formula	space group	case	functional	remark	result
YAlO3	Pmc21	-	N12	doubtful	electron effective mass 0.95 m_e
ordered PtSe1.4Te0.6	Cm	freestanding sheet, number of layers: 2	DFT-r2SCAN	doubtful: the gap is so narrow that the bands may be crossed or inverted	calculated band gap 0.10 eV
SrPtGa3	I4mm	-	MS0	doubtful: it includes the strain energy of another functional's geometry	formation energy -0.73 eV/atom
luzonite Cu3AsS4	-	Au dopant on an As site, substitution level 1/4	optB88-vdW	-	density of states within about 0.4 eV of the Fermi level 0.420 states/eV per atom